Computed values

monoclinic hafnium dioxide (#14), V_O–H_i complex, 3-fold Hf-coordinated O site, mean distance 2.08 Å, total magnetic moment 1 μB for q = +2 and 0 μB for q = +1, metastable configuration for q = +2 / HSE06 (remark: one charge is never the lowest (negative U); the pair isn't bound at some charges) / configuration coordinate displacement ΔQ for the +2/+1 transition 3.11 amu^½ Å / maximum ionic displacement between the +2 and +1 charge states 0.14 Å
c-indium sesquioxide, Co_In defect, 6-fold O-coordinated In site, mean distance 2.18 Å, total magnetic moment 1 μB for q = +1 and 2 μB for q = 0, metastable configuration for q = 0 / r2SCAN (remark: a lower electronic state was found) / configuration coordinate displacement ΔQ for the +1/0 transition 2.14 amu^½ Å / maximum ionic displacement between the +1 and 0 charge states 0.24 Å